Calculated properties

crystal  system  functional  remark  result
atomic B adsorbed on Ru(10-15)  -  rev-vdW-DF2  -  net Bader charge on the adsorbate -0.12 e; work function change on adsorption (one adsorbate per 1.35 nm²) 0.06 eV; highest harmonic wavenumber of the adsorbate 513 cm-1
Al(N(CH3)2) adsorbed on Mo(321)  -  rev-vdW-DF2  -  net Bader charge on the adsorbate 0.29 e; work function change on adsorption (one adsorbate per 1.11 nm²) -0.57 eV; highest harmonic wavenumber of the adsorbate 2975 cm-1
RhCl(PF3)2 on the (111) surface of rhodium precovered with 2.5 chlorine atoms per nm²  lateral cell area: 1.57 nm²  rev-vdW-DF2  it may split as it lands  net Bader charge on the adsorbate -0.31 e; work function change on adsorption 0.24 eV; highest harmonic wavenumber of the adsorbate 846 cm-1